DFT results

We ran r2SCAN+U+rVV10 on NaInTiCl₆ (P312) and found that its average Bader charge of Na is 0.88 e, its average Bader charge of In is 0.91 e, its average Bader charge of Ti is 2.14 e and its average Bader charge of Cl is -0.66 e.
When ScAg2Si2 (I4/mmm) is calculated with r2SCAN, the average Bader charge of Sc is 1.60 e, the average Bader charge of Ag is -0.33 e and the average Bader charge of Si is -0.47 e.
We ran r2SCAN on Mg6Sn2Ge (P-3m1) and found that its average Bader charge of Mg is 1.53 e, its average Bader charge of Sn is -3.05 e and its average Bader charge of Ge is -3.07 e.
When RbTl(BH₄)₂ (R-3m) is calculated with r2SCAN, the average Bader charge of Rb is 0.86 e, the average Bader charge of Tl is 0.76 e, the average Bader charge of B is 1.79 e and the average Bader charge of H is -0.65 e.
When KFeTiSe₃ (P2₁/m) is calculated with r2SCAN, the average Bader charge of K is 0.82 e, the average Bader charge of Fe is 0.73 e, the average Bader charge of Ti is 1.65 e and the average Bader charge of Se is -1.07 e.
When Hf₂IrAu₃ (P4mm) is calculated with r2SCAN, the average Bader charge of Hf is 1.89 e, the average Bader charge of Ir is -1.16 e and the average Bader charge of Au is -0.87 e.
We ran r2SCAN on Y2RuIr (Fm-3m) and found that its average Bader charge of Y is 1.60 e, its average Bader charge of Ru is -1.27 e and its average Bader charge of Ir is -1.94 e.
We ran r2SCAN on Sc₆CS₃ (P2₁/c) and found that its average Bader charge of Sc is 1.31 e, its average Bader charge of C is -2.66 e and its average Bader charge of S is -1.74 e.